DFT results

HSE06 predicts that Al$_6$NP$_4$As [P3m1] (under 6 GPa) has an atomic volume of 18 Å3/atom.